First-principles data

Calculations on the (10-10) hexagonal GaN surface (film 11.2 angstroms in thickness) with PBE0@PBE yield a computed E_g^dir of 3.343 eV. In experiments on bulk GaN (wurtzite, P63mc), the band gap is 3.5 eV (300 K).